DFT results

Q: What does rev-vdW-DF2 give for CH3C(CH3)CH3 bound to the (001) face of β-Mo2N terminated by both molybdenum and nitrogen (remark: this method missed its lab check)?
A: The formation energy referenced to gas-phase CH4 and H2 is 1.77 eV.

Q: What does r²SCAN+rVV10//rev-vdW-DF2 give for the reaction Mo(C6H6)(CO)3* → Mo(cyclo[CCHCHCHCHCH])(CO)3* + H* on Mo(110) precovered with 11.4 O per nm² (1.75 nm² surface supercell) (remark: the same calculation in rev-vdW-DF2 missed its lab check on clean surfaces' barriers; the layer has a lower arrangement that the search missed; the layer rearranges into a higher form than its reference, and a lower one may exist; the clean surface's cell may differ in width; it binds differently on the clean surface)?
A: The transition-state destabilisation relative to the clean surface, both energies referenced to the gas (positive = less stable) is 4.08 eV.